Calculated properties

gallium antimonide, silicon-on-antimony substitution (Si_{Sb}), net charge -1 e by DFT-r2SCAN => Si-Ga bond length (4 nearest Ga atoms) 2.43 Å, k_stretch(Si–Ga) for the 4 nearest Ga atoms 6.3 eV/Å²
amorphous In-Ga-Zn oxide (In:Ga:Zn = 1:2:1), O atom (bonded to 3 In and 1 Zn; 3.90 Å from the defect) at interstitial H (charge -1; as a hydroxyl; nearest metals In at 2.5 Å, In at 2.6 Å, In at 2.6 Å, Ga at 2.9 Å and In at 3.0 Å) by HSE06 on r2SCAN geometries (remark: such values missed their lab check; a learned potential made the glass; it may ionize in a larger cell; metals trap two of the electrons, and in HSE06 such forms are almost never as stable as charge +1; includes a lasting rearrangement of the glass) => NQCC C_Q for ¹⁷O -1.48 MHz
rutile germania (P42/mnm, no. 136), chlorine-on-oxygen substitution (Cl_{O}), direction-averaged, q = +1, n_def = 1e20 cm⁻³, carrier-phonon scattering not included by r2SCAN + T-matrix and Boltzmann transport (remark: this method missed its lab check on dopants that give free carriers; the defect's scattering is probably a little low; rough, as an atom is too loosely held to be harmonic) => kL (T = 200 K) 67.8 W m-1 K-1, kL (T = 400 K) 31.3 W m-1 K-1, kL (T = 600 K) 20.5 W m-1 K-1
a-InGaZnO4 at a low density of 5.24 g/cm³, O atom (bonded to 3 In; 3.32 Å from the defect) at interstitial H (charge +1; as a hydroxyl; nearest metals Ga at 2.5 Å, Zn at 2.7 Å, In at 2.9 Å, Ga at 3.0 Å and In at 3.0 Å) by HSE06 on r2SCAN geometries (remark: such values missed their lab check; a learned potential made the glass) => NQCC C_Q for ¹⁷O 5.81 MHz
Zn-Zr co-doped wurtzite AlN with 8.33% Zn and 8.33% Zr on the cation sites, (0001) film, 0% epitaxial strain, one Al40Zn4Zr4N48 SQS supercell by r2SCAN+rVV10 => density 3.785 g/cm3, effective frequency of polar phonons polarised perpendicular to c 628 cm-1, effective frequency of polar phonons polarised along c 529 cm-1
c-indium(III) oxide, antimony-on-indium substitution (Sb_{In}), charge +2, on the In site with 6 O at 2.18 Å, atom: O with 1 Sb at 2.01 Å and 3 In at 2.22 to 2.33 Å, 2.0 Å from the defect by HSE06 ΔSCF on r2SCAN geometries (remark: such values missed their lab check) => O 1s core-level binding energy shift from the defect-free crystal 1.41 eV
Mo/Si-terminated A15 Mo3Si(100) with a flat, clean surface, single primitive cell in the surface plane, no lateral supercell by PBEsol + Boltzmann transport (remark: the same calculation in r2SCAN missed its lab check on pure metals) => degree of diffuse electron scattering, 1 - p (0 when purely specular) 0.126, direction-averaged (ρ − ρ_bulk)·d per surface of a thick film 2.50 μΩ cm nm, Δρ·d per surface (thick-film limit, current along the less resistive of two orthogonal surface axes) 2.48 μΩ cm nm, Δρ·d per surface (thick-film limit, current along the higher-resistivity of two orthogonal in-plane axes) 2.52 μΩ cm nm, pre-relaxation diffuseness 1 - p of electron scattering (0 if perfectly specular) 0.130, dρ/d(1/t) per surface in the thick-film limit for specularity parameter p = 0 19.84 μΩ cm nm
bare (110)-oriented molybdenum surface, C atom (bonded to H, 2 C and Ru; one of 5 alike) of intact adsorbed RuCpEt(CO)2, coverage 0.89 × 10¹⁴ cm⁻² by r2SCAN+rVV10 => length of the C–H bond 1.08 Å, shortest C–C bond length 1.42 Å, longest C-C bond distance 1.43 Å, length of the C–Ru bond 2.25 Å, vertical distance above the highest heavy atom of the adsorbate-free surface 3.5 Å
gas-phase dissociative electron attachment e⁻ + IrCp(cod) → Ir(cod) + Cp⁻, cod: 1,5-cyclooctadiene by PBE0-D3(BJ)//ωB97X-D3(BJ) (remark: not checked against measurements) => thermochemical threshold Eth(0 K) 3.19 eV
phosphorus impurity at the (20-21)[1-210] symmetric tilt boundary in hexagonal close-packed ruthenium, lowest-energy site, one solute atom per 0.72 nm² by DFT-r2SCAN => shortest P-Ru distance from the solute 2.31 Å, Bader charge of the P solute -0.32 e, V_Voronoi of the P solute 12.7 Å³
elementary step acac* + H2O* -> Hacac* + OH* on the Ir(211) surface, Hacac: acetylacetone (enol), acac: acetylacetonate by optB88-vdW//rev-vdW-DF2 (remark: the same calculation in rev-vdW-DF2 missed its lab check) => reaction barrier referenced to the separately adsorbed reactants 0.22 eV
non-crystalline Ga-Zn oxide of metal composition Ga:Zn = 1:2, Zn atom (neighbours O at 1.91, 1.93, 2.05 and 2.08 Å; nearest metal Zn at 2.92 Å; 4.96 Å from the defect) at an O vacancy holding one H (charge 0; as H on metal; the missing O was bonded to 2 Ga and 2 Zn; nearest metals Ga at 1.8 Å, Zn at 2.6 Å, Zn at 2.8 Å, Zn at 3.3 Å and Ga at 3.4 Å) by DFT-r2SCAN (remark: a learned potential made the glass; this form is never the stable one in HSE06) => site-projected s spin magnetisation (PAW sphere) -0.002 electrons, p component of the local spin magnetization in the PAW sphere -0.002 electrons, spin-up minus spin-down d occupation in the atom's PAW sphere 0.002 electrons
extra hydrogen atom in an interstitial position near the boundary between HfO2/SiO2 and the (001) face of Si0.75Ge0.25 strained to match silicon, 0.6 Å into the amorphous SiO2 from interface 4, the lower (001) face of Si0.75Ge0.25 against SiO2, bonded to 2 Si at charge +1, bonded to 1 Si at charge -1 by DFT-HSE06 (remark: one site in one model; a lower state of another sort isn't counted; its depth differs with its charge; this method missed its lab check) => +1/0 CTL relative to the Si0.75Ge0.25 VBM 0.08 eV, energy from the +1/0 defect transition level up to the Si0.75Ge0.25 CBM 0.84 eV, Et − Ev (+1/0), a-HfO2 3.58 eV, EC − Et (+1/0, a-HfO2) 1.97 eV, Et − Ev (+1/0), a-SiO2 4.16 eV, EC − Et (+1/0, a-SiO2) 3.31 eV
gaseous Zn(CH2SiMe3)Cl, name: chloro(trimethylsilylmethyl)zinc by binary-encounter-Bethe (BEB) theory on Hartree-Fock orbitals with an ωB97M-V threshold (remark: not checked against measurements) => peak electron-impact total ionization cross section (TICS) 20.0 Å², electron energy at which the ionization cross section peaks 73 eV
Si0.5Ge0.5(100)-(2×1), with one H on each dimer atom, after replacing 1.6 H per nm² by Cl, removal of one surface atom as SiCl(g), 1.23 nm² cell by HSE06//r2SCAN+rVV10 (remark: not checked against measurements; an upper bound; one random arrangement of the alloy) => energy cost of removal at the easiest site found, with any ligands abstracted from the surface 5.54 eV
the reaction Al(CH3CH(CH2)CH3)(N(CH3)2)* → Al(CH3CH(CH2)CH3)* + N(CH3)2* on Al/Sc-terminated Al3Sc(111) by optB88-vdW//rev-vdW-DF2 (remark: this method puts whole depositions too far uphill) => reaction energy for separately adsorbed reactants and products 0.40 eV